Calculated properties

Formula & Space group & Theory & Result \\
\hline
Sc4MnGa3 & R-3m & r2SCAN & average QTAIM charge of Sc 1.37 e; average QTAIM charge of Mn -0.77 e; average QTAIM charge of Ga -1.57 e \\
Ti2Ru5AlB2 & P4/mbm & r2SCAN & bulk modulus B0 257 GPa \\